First-principles data

MnB4 (P21/c) was studied in optB88-vdW, where its E_f equals -0.28 eV atom⁻¹.